DFT results

With r2SCAN, we obtain for Sc3Zr4Al [Immm, no. 71] a CIELAB lightness of 80, an a* of 0.00, a b* coordinate in CIELAB colour space of -2 and a C* of 2.
With r2SCAN, we obtain for TmCuAs2 [P4/nmm, no. 129] a CIELAB lightness of 73, an a* of 3, a b* coordinate in CIELAB colour space of 8 and a C* of 9.
Calculations on LaAu3Ga2 [C2/m, no. 12] with r2SCAN yield a CIELAB lightness of 81, an a* of 1, a b* coordinate in CIELAB colour space of 11 and a C* of 11.
Calculations on YCd2 [P6/mmm, no. 191] with r2SCAN yield a CIELAB lightness of 73, an a* of 9, a b* coordinate in CIELAB colour space of 6 and a C* of 11.
Calculations on Sr3Pd4Al2 [C2/m, no. 12] with r2SCAN yield a CIELAB lightness of 80, an a* of 4, a b* coordinate in CIELAB colour space of 12 and a C* of 13.
Calculations on Sr4InSi3 [Pmm2, no. 25] with r2SCAN yield a CIELAB lightness of 70, an a* of -3, a b* coordinate in CIELAB colour space of -2 and a C* of 3.
Calculations on Ba2Au2Zn3 [C2/m, no. 12] with r2SCAN yield a CIELAB lightness of 81, an a* of 2, a b* coordinate in CIELAB colour space of 1 and a C* of 2.
With r2SCAN, we obtain for cobalt monoboride [Pnma, no. 62] a CIELAB lightness of 81, an a* of -1, a b* coordinate in CIELAB colour space of 8 and a C* of 8.
With r2SCAN, we obtain for ScNbSi [I4/mmm, no. 139] a CIELAB lightness of 78, an a* of 0.00, a b* coordinate in CIELAB colour space of 0.00 and a C* of 0.00.
With r2SCAN, we obtain for Pd9CuSn2 [P4/mmm] a CIELAB lightness of 83, an a* of 2, a b* coordinate in CIELAB colour space of 3 and a C* of 4.
Calculations on HoCu2Si2 [I4/mmm] with r2SCAN yield a CIELAB lightness of 75, an a* of 6, a b* coordinate in CIELAB colour space of 1 and a C* of 6.
With r2SCAN, we obtain for TiTaFeRu [P4mm, no. 99] a CIELAB lightness of 79, an a* of 1, a b* coordinate in CIELAB colour space of 2 and a C* of 2.
With r2SCAN, we obtain for CaMg5Pd6 [P2/m] a CIELAB lightness of 84, an a* of -2, a b* coordinate in CIELAB colour space of 6 and a C* of 6.
With r²SCAN+rVV10, we obtain for ordered Sc2BiSb0.5As0.5 [P2/m, no. 10] a CIELAB lightness of 71, an a* of 1, a b* coordinate in CIELAB colour space of -6 and a C* of 7.
With r2SCAN, we obtain for ordered Pd3In0.75Ga0.25 [P4/mmm, no. 123] a CIELAB lightness of 85, an a* of -1, a b* coordinate in CIELAB colour space of 6 and a C* of 6.
With r2SCAN, we obtain for BaMg2Zn3 [Cmcm, no. 63] a CIELAB lightness of 86, an a* of 0.00, a b* coordinate in CIELAB colour space of 0.00 and a C* of 0.00.